{"formula": "H interstitial in 3:1:1 (In:Ga:Zn) amorphous In-Ga-Zn oxide", "xc": "HISS + transition-state theory with r2SCAN prefactors", "remark": "a learned potential made the glass; the activation energy is too high, to judge by measurements", "standard deviation over samples of the activation energy of the defect's diffusivity (charge +1, 100 to 400 °C) [eV]": 0.12}
{"formula": "H interstitial in 1:1:1 (In:Ga:Mg) amorphous In-Ga-Mg oxide", "xc": "r2SCAN + transition-state theory", "remark": "a learned potential made the glass; the activation energy is too high, to judge by measurements on In-Ga-Zn oxides", "standard deviation over samples of the activation energy of the defect's diffusivity (charge +1, 100 to 400 °C) [eV]": 0.32}